PBE0-D3(BJ) gives the gas-phase reaction Co(acac)(C2H4)2 → Co(C2H4)2 + acac (acac: acetylacetonato) (remark: a ground state's spin is unsure) a shortest Co-O distance to the leaving ligand in the reactant of 1.922 angstrom, a d_max(Co-O) to the leaving ligand in the reactant of 2.025 angstrom, an overall Wiberg-Mayer bond order between the leaving ligand and the rest of the complex of 0.52, a q_Bader(LG), reactant (LG = leaving group) of -0.74 e and a D_e to unrelaxed fragments of 489 kJ/mol.
B2GP-PLYP-D3(BJ)//ωB97X-D3(BJ) gives the gas-phase dissociative electron attachment e⁻ + Ga(OAc)3 → Ga(OAc)2 + OAc⁻ (remark: not checked against measurements) a 0 K thermochemical threshold energy of 1.48 eV.
DFT (LDA) predicts that Sc- and F-doped o-ZrO2 (Pca2₁), Sc on 3.12% of cation sites and F on 1.56% of anion sites (stress-free, one quasi-random Zr31ScO63F cell, single domain, axis 1 the long one and 3 along the polarization as counted from fluorite) (remark: not checked against measurements) has a stiffness coefficient C44 of 86 GPa, a stiffness coefficient C55 of 93 GPa and a stiffness coefficient C66 of 129 GPa.
DFT (r2SCAN) predicts that lanthanum interstitial at the 90° Shockley partial in Si in Fd-3m, no. 227 (Burgers vector 1/6⟨112⟩, line along ⟨110⟩, glide plane (111), core structure: glide set, with the double-period reconstruction, one defect per 15.4 Å of line) (remark: this method missed its lab check) has a defect–dislocation binding energy at E_F = E_V + 0.07 eV, positive for attraction of 2.96 eV and a defect–dislocation binding energy at E_F = E_V + 0.59 eV, positive for attraction of 2.65 eV.
TASK on r²SCAN geometries gives GaAs (F-43m) at a substitutional Ge doping level of 6.9×10²⁰ cm⁻³ (As-site dopant fraction x = 3.12%) (periodic array of neutral dopants, at the undoped r2SCAN lattice, no spin-orbit coupling) (remark: not checked against measurements) a doped-to-undoped band velocity ratio at the Fermi surface, corrected for supercell band folding of 1.01, a Bloch character of the unfolded band at the Fermi energy of 88 %, a Ge character of the band at the Fermi surface of 7.7 % and a projected weight of the undoped band on the atom to be replaced, at the Fermi surface of 2.3 %.
scalar-relativistic CCSD(T) gives a pair of neutral Cd and Pt atoms in vacuum (lowest electronic state found, head-on collision, by centre-of-mass energy) (remark: not checked against measurements) a minimum internuclear distance at a collision energy of 300 eV of 0.997 angstrom.
PBE0-D3(BJ)//ωB97X-D3(BJ) predicts that the gas-phase ion-pair formation e⁻ + MoO2Br → MoO2⁺ + Br⁻ + e⁻ (remark: not checked against measurements) has a 0 K thermochemical threshold energy of 9.34 eV.
rev-vdW-DF2 gives an ordered monolayer of the carboxylic acid C3H6O2 (R-COOH → RCOO* + H*, R = ethyl, H* on a surface anion) on bare anatase TiO2(101) (remark: not checked against measurements; a small difference, which magnifies errors) an incremental reaction energy per added molecule (2.58 → 3.45 nm⁻², negative if exothermic) of -1.5 eV.
DFT (LDA) gives wurtzite Al0.67Sc0.33N with 8.33% Ga on the cation sublattice ((0001) film at -3% biaxial strain, one quasi-random Al28Sc16Ga4N48 cell, uniform polarization reversal through the layered hexagonal structure) (remark: the same calculation in r2SCAN+rVV10 missed its lab check; real films switch at far lower fields) an intrinsic coercive field for forward switching, from the steepest slope of the energy path of 34.0 MV/cm and an intrinsic coercive field from the maximum slope of the switching path, backward of 34.4 MV/cm.
rev-vdW-DF2 predicts that adsorbed Ta(CH3O)2(NH) on ε-TaN(10-11) (N termination) has a q_ads (Bader) of -0.42 e, an adsorption-induced work function change at a coverage of one adsorbate per 1.12 nm² of -0.90 eV and an upper end of the adsorbate's harmonic vibrational spectrum of 3295 1/cm.
r²SCAN+rVV10 predicts that one CO2 molecule in amorphous phosphosilicate with a 1:8 phosphorus-to-silicon atom ratio (represented by Si32P4O74) (at one cell's bottleneck, in a ring of 10 Si and 10 O atoms, centred 2.09 Å from the nearest atom of the undisturbed glass, closest contact C to O 2.52 Å, at the transition state) (remark: the glass is a bond-switching model) has a harmonic vibrational frequency of the guest's 7th highest mode with the glass atoms frozen of 160 1/cm and a harmonic vibrational frequency of the guest's 8th highest mode with the glass atoms frozen of 150 1/cm.
DFT (r2SCAN) gives the O impurity in the coherent twin boundary (Σ3 [1-10](111) symmetric tilt) of FCC Al (interstitial, 7.24 solute atoms per nm²) (remark: the solute's site lies off the boundary plane) a shortest O–Al interatomic distance of 1.88 angstrom and a dilation normal to the GB plane relative to the clean GB of 0.40 angstrom.